Task: estimate the r2SCAN result for the rubidium lithium magnesium fluoride RbLiMg<sub>2</sub>F<sub>6</sub> (P-31m, #162).
Answer: calculated minimum direct energy gap 7.62 eV